[r2SCAN+SOC] SnIn₃La₂ (Cm, #8): average volume per atom = 28.5 A^3/atom
[rVV10] 2H-TaSe2 (P63/mmc), -1.6% uniaxial strain along [1-100] (remark: without LO-TO splitting): top zone-centre optical mode = 252 cm⁻¹
[HSE06] SnCeMg (I4/mmm, #139), +2% biaxial strain parallel to (100): calculated bandgap energy = 0.00 eV
[optPBE-vdW] TiZn₆O₈ (Fm-3m, #225): hole effective mass m_h* harmonically averaged over directions = 0.926 mₑ, Hill shear modulus = 48.44 GPa, aggregate Young's modulus Y (VRH) = 130.4 GPa, elastic stiffness constant C11 = 183.9 GPa, elastic stiffness constant C12 = 119.2 GPa
[HSE06] Al₅Sb₂As₃ (Cm, #8) (remark: doubtful): hole effective mass m_h* harmonically averaged over directions = 0.249 mₑ
[AM05] half-Heusler BiCoZr, uniaxial strain ε = +1% along [110]: elastic strain energy = 0.935 meV per atom, uniaxial stress (tension positive) = 1.604 GPa
[r2SCAN] AgLuBa₂O₄ (P4/mmm, #123) (remark: without LO-TO splitting): top zone-centre optical mode = 636 cm⁻¹
[PBEsol] GaInAg₂Br₄I₄ (P1, #1): average volume per atom = 36.7 A^3/atom